{"formula": "MgTi2C", "sg": "R-3m, #166", "xc": "r²SCAN", "volume per atom [A^3/atom]": 15.4}
{"formula": "BaCa4Cd", "sg": "P4/mmm, #123", "xc": "PET-OMAD-S (machine-learned potential)", "formation energy per atom [eV atom⁻¹]": -0.11}
{"formula": "CdSbO2F", "sg": "P21/m, #11", "xc": "LDA", "calculated energy gap [eV]": 2.06}
{"formula": "NaVTe3", "sg": "C2221, #20", "xc": "vdW-DF-cx", "remark": "doubtful: it includes the strain energy of another functional's geometry", "formation energy per atom [eV atom⁻¹]": -0.38}
{"formula": "Mo2O2Br7Cl", "sg": "P1, #1", "xc": "SevenNet-0+D3(BJ) (machine-learned potential)", "volume per atom [A^3/atom]": 24.1}
{"formula": "LiAg4H5", "sg": "I4/m, #87", "case": "in the unit cell of LiAg4F5", "xc": "GGA-PBEsol", "lowest zone-center optical phonon frequency (negative if imaginary) [cm⁻¹]": -569.0}
{"formula": "Ti4ZrMo3C4", "sg": "R3m, #160", "xc": "GGA-PBEsol", "remark": "without LO-TO splitting", "maximum zone-center phonon frequency (no LO-TO splitting) [cm⁻¹]": 699}
{"formula": "NaGaGeO4", "sg": "I-4, #82", "xc": "LDA", "remark": "doubtful: it relaxed to a cell whose proportions differ from the given one's by over 8%", "C44 [GPa]": 29.16, "isotropic Poisson ratio (VRH)": 0.306, "longitudinal sound speed in the polycrystalline material [km s⁻¹]": 4.211, "polycrystalline shear wave velocity [km s⁻¹]": 2.225, "Debye temperature (elastic) [K]": 311.2}
{"formula": "V4GaSnC2", "sg": "P-6m2, #187", "xc": "PBEsol+DMFT", "largest paramagnetic-state d-shell local moment at long times [μB]": 0.195, "maximum instantaneous local moment of a d shell [μB]": 1.825, "QP mass enhancement": 1.225}
{"formula": "Pd5Sn", "sg": "R32, #155", "xc": "HSE", "mean density of states in a window of roughly ±0.2 eV centred on EF [states/eV per atom]": 0.413}
{"formula": "KIrS2", "sg": "P-3m1, #164", "xc": "GGA-PBEsol", "formation energy per atom [eV atom⁻¹]": -0.77}
{"formula": "Y6Zn3AlGa2", "sg": "Immm", "case": "+3.6% uniaxial strain along [001]", "xc": "r²SCAN", "volume per atom [A^3/atom]": 23.3}
{"formula": "Cd2Zn2SeTe3", "sg": "R3m, #160", "xc": "PET-OMAD-S (machine-learned potential)", "lowest zone-center optical phonon frequency (negative if imaginary) [cm⁻¹]": 27.50}
{"formula": "Mg2PbSiP4", "sg": "I-4, #82", "xc": "HSE", "remark": "without LO-TO splitting", "maximum zone-center phonon frequency (no LO-TO splitting) [cm⁻¹]": 470}
{"formula": "Li2MnSnSe4", "sg": "I-4, #82", "case": "-1.5% (001) biaxial strain", "xc": "RS-DDH", "calculated energy gap [eV]": 2.64, "measured": "unstrained Li2MnSnSe4 (orthorhombic): band gap = 2.03 eV"}
{"formula": "K3RbSeTe", "sg": "R3m, #160", "xc": "LDA", "remark": "doubtful", "harmonic average of the effective mass of holes over crystal directions [mₑ]": 3.765}
{"formula": "In2Se", "sg": "C2/m, #12", "xc": "PET-OMat-S (machine-learned potential)", "volume per atom [A^3/atom]": 29.1}
{"formula": "Au3Cu", "sg": "Pm-3m", "case": "+1.2% shear strain between [110] and [001]", "xc": "HSE", "strain energy Es [meV atom⁻¹]": 0.103, "shear stress σs [GPa]": 0.311}
{"formula": "HfMoCN", "sg": "Pmn21, #31", "xc": "BEEF-vdW", "mean density of states in a window of roughly ±0.2 eV centred on EF [states/eV per atom]": 0.553}
{"formula": "Pd3Zn", "sg": "Pm-3m", "xc": "HSE12", "remark": "without LO-TO splitting", "maximum zone-center phonon frequency (no LO-TO splitting) [cm⁻¹]": 219}
{"formula": "Hf3SSe4Te", "sg": "P3m1, #156", "case": "uniaxial strain ∥ [11-20]: +0.5%", "xc": "LDA+SOC", "calculated energy gap [eV]": 0.00}
{"formula": "VPbO2", "sg": "R-3m, #166", "case": "uniaxial strain ∥ [1-100]: +3%", "xc": "GGA-PBEsol", "remark": "without LO-TO splitting", "maximum zone-center phonon frequency (no LO-TO splitting) [cm⁻¹]": 491}
{"formula": "LaRhGa6", "sg": "P4/mmm, #123", "xc": "PET-OMAD-S (machine-learned potential)", "remark": "without LO-TO splitting", "maximum zone-center phonon frequency (no LO-TO splitting) [cm⁻¹]": 248}
{"formula": "WNi3", "sg": "Pm-3n, #223", "xc": "PET-OMat-S (machine-learned potential)", "remark": "without LO-TO splitting", "maximum zone-center phonon frequency (no LO-TO splitting) [cm⁻¹]": 400}
{"formula": "Cd3GeI8", "sg": "R-3m, #166", "case": "+0.5% (0001) biaxial strain", "xc": "r²SCAN+rVV10", "calculated energy gap [eV]": 1.99}
{"formula": "Zr5In", "sg": "P-62m", "xc": "GGA-PBEsol", "remark": "without LO-TO splitting", "maximum zone-center phonon frequency (no LO-TO splitting) [cm⁻¹]": 182}
{"formula": "Cu2TiSnO6", "sg": "Pmm2, #25", "xc": "GGA-PBEsol", "remark": "not the ground state", "max. atomic spin moment ms [μB]": 0.671}
{"formula": "WRh2Al3", "sg": "P4/mmm, #123", "xc": "r²SCAN", "calculated energy gap [eV]": 0.00}
{"formula": "BeZnGeTe4", "sg": "I-4, #82", "xc": "PET-MAD-S 1.6 (machine-learned potential)", "formation energy per atom [eV atom⁻¹]": -0.31}
{"formula": "FeRhCoSi", "sg": "F-43m, #216", "xc": "PBEsol+SOC", "calculated energy gap [eV]": 0.00}
{"formula": "Ga4CN2O", "sg": "I-42m, #121", "xc": "r²SCAN+D4", "remark": "without LO-TO splitting", "maximum zone-center phonon frequency (no LO-TO splitting) [cm⁻¹]": 789}
{"formula": "Sc2Te", "sg": "I4/mmm, #139", "case": "+1.5% (001) biaxial strain", "xc": "PET-OMat-S (machine-learned potential)", "strain energy Es [meV atom⁻¹]": 3.454, "avg. in-plane stress (+ = tension) [GPa]": 1.590}